We ran HSE06 on r2SCAN+rVV10 geometries on vacancy-compensated Be-doped Hf0.5Zr0.5O2 in the antipolar Pbca structure, 3.12% Be on cation sites, 1.56% V_O on O sites (clamped to the polar phase's (001) plane at +2% biaxial strain, in its own lowest orientation, one quasi-random Zr16Hf15BeO63 cell) (remark: not checked against measurements) and found that its energy relative to the polar orthorhombic Pca2_1 film is -10.4 meV per formula unit.

We ran HSE06 on r2SCAN+rVV10 geometries on HfO2:Ce (12.5 cat%) in the monoclinic P21/c phase (clamped to the polar phase's (001) plane at +2% biaxial strain, in its own lowest orientation, one quasi-random Hf28Ce4O64 cell) (remark: not checked against measurements) and found that its energy relative to the polar orthorhombic Pca2_1 film is -72.8 meV per formula unit.

When vacancy-compensated Sc-doped ZrO2 in the antipolar Pbca structure, 12.5% Sc on cation sites, 3.12% V_O on O sites (clamped to the polar phase's (001) plane at -2% biaxial strain, in its own lowest orientation, one quasi-random Zr28Sc4O62 cell) is calculated with HSE06 on r2SCAN+rVV10 geometries (remark: not checked against measurements; the polar phase is strongly distorted), the energy relative to the polar orthorhombic Pca2_1 film is -26.2 meV per formula unit.

When vacancy-compensated Al-doped Hf0.5Zr0.5O2 in the antipolar Pbca structure, 12.5% Al on cation sites, 3.12% V_O on O sites (clamped to the polar phase's (001) plane at 0% biaxial strain, in its own lowest orientation, one quasi-random Hf14Zr14Al4O62 cell) is calculated with r2SCAN+rVV10 (remark: not checked against measurements; a more distorted form of the stress-free polar phase is lower), the energy relative to the polar orthorhombic Pca2_1 film is -0.3 meV per formula unit.

When monoclinic (P21/c) HfO2 with Gd on 6.25% of the cation sites and compensating vacancies on 1.56% of the O sites (clamped to the polar phase's (111) plane at 0% biaxial strain, in its own lowest orientation, one quasi-random Hf30Gd2O63 cell) is calculated with DFT (LDA) (remark: not checked against measurements; the monoclinic phase is strongly distorted), the energy relative to the polar orthorhombic Pca2_1 film is 50.7 meV per formula unit.

When monoclinic Hf0.5Zr0.5O2 (P21/c) alloyed with La and Ta at 6.25% and 6.25% of the metal sites, respectively (clamped to the polar phase's (001) plane at +2% biaxial strain, in its own lowest orientation, one quasi-random Hf14Zr14La2Ta2O64 cell) is calculated with DFT-r2SCAN (remark: not checked against measurements), the energy relative to the polar orthorhombic Pca2_1 film is -67.4 meV per formula unit.

We ran DFT (LDA) on polar orthorhombic (Pca21) Hf0.5Zr0.5O2 with Sr on 3.12% of the cation sites and compensating vacancies on 1.56% of the O sites (clamped to the polar phase's (001) plane at +3% biaxial strain, in its own lowest orientation, one quasi-random Zr16Hf15SrO63 cell) (remark: not checked against measurements) and found that its energy relative to the polar orthorhombic Pca2_1 film is -24.5 meV per formula unit.

We ran DFT-PBEsol on monoclinic (P21/c) HfO2 with Y on 6.25% of the cation sites and Ta on 6.25% of the cation sites (clamped to the polar phase's (001) plane at -2% biaxial strain, in its own lowest orientation, one quasi-random Hf28Y2Ta2O64 cell) (remark: not checked against measurements) and found that its energy relative to the polar orthorhombic Pca2_1 film is -43.7 meV per formula unit.

We ran r2SCAN+rVV10 on HfO2 (polar orthorhombic Pca2₁) doped with La on 6.25% of the cation sublattice and charge-balanced by vacancies on 1.56% of O sites (clamped to the polar phase's (001) plane at -1% biaxial strain, in its own lowest orientation, one quasi-random Hf30La2O63 cell) (remark: not checked against measurements) and found that its energy relative to the polar orthorhombic Pca2_1 film is 0.0 meV per formula unit.

When Y-doped tetragonal (P42/nmc) Hf0.5Zr0.5O2 with Y on 12.5% of cation sites and compensating vacancies on 3.12% of O sites (clamped to the polar phase's (001) plane at 0% biaxial strain, in its own lowest orientation, one quasi-random Hf14Zr14Y4O62 cell) is calculated with DFT-PBEsol (remark: the same calculation in r2SCAN+rVV10 missed its lab check; the tetragonal cell is distorted, and is tetragonal only on average), the energy relative to the polar orthorhombic Pca2_1 film is 5.1 meV per formula unit.

We ran HSE06 on r2SCAN+rVV10 geometries on ZrO2 (polar orthorhombic Pca2₁) doped with Ga on 6.25% of the cation sublattice and charge-balanced by vacancies on 1.56% of O sites (clamped to the polar phase's (111) plane at 0% biaxial strain, in its own lowest orientation, one quasi-random Zr30Ga2O63 cell) (remark: not checked against measurements) and found that its energy relative to the polar orthorhombic Pca2_1 film is 0.0 meV per formula unit.

We ran DFT (LDA) on polar orthorhombic (Pca21) HfO2 with Ba on 6.25% of the cation sites and compensating vacancies on 3.12% of the O sites (clamped to the polar phase's (001) plane at +2% biaxial strain, in its own lowest orientation, one quasi-random Hf30Ba2O62 cell) (remark: not checked against measurements) and found that its energy relative to the polar orthorhombic Pca2_1 film is -19.4 meV per formula unit.

When strontium-doped Hf0.5Zr0.5O2, monoclinic P21/c polymorph, 6.25% cation-site substitution, 3.12% of O sites vacant as compensation (clamped to the polar phase's (111) plane at 0% biaxial strain, in its own lowest orientation, one quasi-random Hf15Zr15Sr2O62 cell) is calculated with DFT-r2SCAN (remark: not checked against measurements; the monoclinic phase is strongly distorted), the energy relative to the polar orthorhombic Pca2_1 film is 43.9 meV per formula unit.

When vacancy-compensated Zn-doped Hf0.5Zr0.5O2 in the antipolar Pbca structure, 3.12% Zn on cation sites, 1.56% V_O on O sites (clamped to the polar phase's (001) plane at +2% biaxial strain, in its own lowest orientation, one quasi-random Zr16Hf15ZnO63 cell) is calculated with DFT-PBEsol (remark: not checked against measurements), the energy relative to the polar orthorhombic Pca2_1 film is -18.3 meV per formula unit.

When monoclinic (P21/c) ZrO2 with Be on 3.12% of the cation sites and compensating vacancies on 1.56% of the O sites (clamped to the polar phase's (111) plane at 0% biaxial strain, in its own lowest orientation, one quasi-random Zr31BeO63 cell) is calculated with DFT-r2SCAN (remark: not checked against measurements; the monoclinic phase is strongly distorted), the energy relative to the polar orthorhombic Pca2_1 film is 17.3 meV per formula unit.

When Ga-doped tetragonal (P42/nmc) ZrO2 with Ga on 12.5% of cation sites and compensating vacancies on 3.12% of O sites (clamped to the polar phase's (111) plane at 0% biaxial strain, in its own lowest orientation, one quasi-random Zr28Ga4O62 cell) is calculated with DFT-r2SCAN (remark: the same calculation in r2SCAN+rVV10 missed its lab check; the polar phase is strongly distorted; the tetragonal cell is distorted, and is tetragonal only on average), the energy relative to the polar orthorhombic Pca2_1 film is -27.1 meV per formula unit.

We ran DFT-PBEsol on monoclinic ZrO2 (P21/c) with uncompensated O vacancies on 1.56% of O sites (clamped to the polar phase's (111) plane at 0% biaxial strain, in its own lowest orientation, Zr32O63 cell) (remark: not checked against measurements; the monoclinic phase is strongly distorted) and found that its energy relative to the polar orthorhombic Pca2_1 film is 41.1 meV per formula unit.

When nitrogen-doped t-HfO2 (P42/nmc), anion-site dopant fraction 3.12%, compensating oxygen-vacancy fraction 1.56% of O sites (clamped to the polar phase's (001) plane at -2% biaxial strain, in its own lowest orientation, Hf32O61N2 cell) is calculated with r2SCAN+rVV10 (remark: this method missed its lab check; the tetragonal cell is distorted, and is tetragonal only on average), the energy relative to the polar orthorhombic Pca2_1 film is 47.8 meV per formula unit.

We ran r2SCAN+rVV10 on vacancy-compensated Ba-doped Hf0.5Zr0.5O2 in the antipolar Pbca structure, 6.25% Ba on cation sites, 3.12% V_O on O sites (clamped to the polar phase's (111) plane at +2% biaxial strain, in its own lowest orientation, one quasi-random Hf15Zr15Ba2O62 cell) (remark: not checked against measurements; the polar phase is strongly distorted) and found that its energy relative to the polar orthorhombic Pca2_1 film is -10.3 meV per formula unit.

We ran HSE06 on r2SCAN+rVV10 geometries on HfO2:Ti (Pca2₁, Ti on 6.25% of cation sites) (clamped to the polar phase's (001) plane at +1% biaxial strain, in its own lowest orientation, one quasi-random Hf30Ti2O64 cell) (remark: not checked against measurements) and found that its energy relative to the polar orthorhombic Pca2_1 film is -2.2 meV per formula unit.

We ran r2SCAN+rVV10 on ZrO2 (polar orthorhombic Pca2₁) doped with Zn on 3.12% of the cation sublattice and charge-balanced by vacancies on 1.56% of O sites (clamped to the polar phase's (111) plane at +2% biaxial strain, in its own lowest orientation, one quasi-random Zr31ZnO63 cell) (remark: not checked against measurements) and found that its energy relative to the polar orthorhombic Pca2_1 film is 0.0 meV per formula unit.

We ran r2SCAN+rVV10 on Sn:ZrO2 in the antipolar Pbca phase, 6.25 cation% Sn (clamped to the polar phase's (111) plane at -2% biaxial strain, in its own lowest orientation, one quasi-random Zr30Sn2O64 cell) (remark: not checked against measurements) and found that its energy relative to the polar orthorhombic Pca2_1 film is -22.7 meV per formula unit.

When monoclinic ZrO2 (P21/c) alloyed with La and Ta at 6.25% and 6.25% of the metal sites, respectively (clamped to the polar phase's (001) plane at -2% biaxial strain, in its own lowest orientation, one quasi-random Zr28La2Ta2O64 cell) is calculated with HSE06 on r2SCAN+rVV10 geometries (remark: not checked against measurements), the energy relative to the polar orthorhombic Pca2_1 film is -27.8 meV per formula unit.

When monoclinic P21/c ZrO2 with 3.12% anion-site N doping and 1.56% of O sites vacant for charge compensation (clamped to the polar phase's (111) plane at 0% biaxial strain, in its own lowest orientation, Zr32O61N2 cell) is calculated with HSE06 on r2SCAN+rVV10 geometries (remark: not checked against measurements; the monoclinic phase is strongly distorted), the energy relative to the polar orthorhombic Pca2_1 film is 16.7 meV per formula unit.